Calculated properties

formula; space group; theory; result
rhombohedral Bi1 Cu1 P2 Se6; R-3, no. 148; r²SCAN+rVV10; "Cu NQCC (absolute value) 28.3 MHz; highest Cu NQR frequency 14.2 MHz"
tetragonal Cu2 In1 Lu2; P4/mbm, no. 127; r2SCAN; "Cu NQCC (absolute value) 19.3 MHz; highest Cu NQR frequency 10.8 MHz; Vzz at the In nucleus 9.90 ×10²¹ V/m²; quadrupole asymmetry parameter for indium 0.00; In NQCC (absolute value) 185 MHz; highest In NQR frequency 30.8 MHz"
monoclinic Ca2 Li4 Mg1 N6 Si2; C2/m, no. 12; r2SCAN; "Ca NQCC (absolute value) 1.53 MHz; highest Ca NQR frequency 0.321 MHz; Vzz at the Mg nucleus 4.50 ×10²¹ V/m²; quadrupole asymmetry parameter for magnesium 0.18; Mg NQCC (absolute value) 21.6 MHz; highest Mg NQR frequency 6.45 MHz"
cubic Cs2 F6 Pu1 Rb1; Fm-3m, no. 225; r²SCAN+U; "Rb NQCC (absolute value) 0.936 MHz; highest Rb NQR frequency 0.468 MHz; Vzz at the F nucleus -1.09 ×10²¹ V/m²; quadrupole asymmetry parameter for fluorine 0.00"